Calculated properties

Task: estimate the r²SCAN result for a (111)-oriented surface of SnO(SO₄) [C2/c] (remark: may be polar).
Answer: surface energy σ 0.73 J m⁻²

Task: estimate the GGA-PBEsol result for ScTi₂Ir₃ [C2/m].
Answer: magnetization M 0.00 Bohr magnetons per atom

Q: What does GGA-PBEsol give for Ta₇Nb₂Ga₄C₆ [P2/m]?
A: The calculated density is 11.81 g/cm^3, the E_hull (compound itself excluded from the hull) is 10 meV/atom and the electronic density of states at the Fermi level N(E_F) is 0.21 per eV per atom.

Task: estimate the r²SCAN result for TiNi₄Al₃ [R3̄m].
Answer: average volume per atom 12.1 Å³ per atom

Q: What does r²SCAN+rVV10 give for La4Re6O19 [I23]?
A: The bulk modulus B_0 is 137 GPa.

Task: estimate the r²SCAN+U result for GaMoO₃ [C2/m].
Answer: modulus of elasticity in shear 57 GPa and E-modulus 153 GPa

Task: estimate the r²SCAN result for interstitial C in TbNi4In [F-43m] (remark: 4f moments left out).
Answer: change in total magnetization of the cell upon insertion of one C atom 0.39 μ_B

Task: estimate the HSE06+D3 result for B₃As₂P [Cmc2₁].
Answer: average volume per atom 12.5 Å³ per atom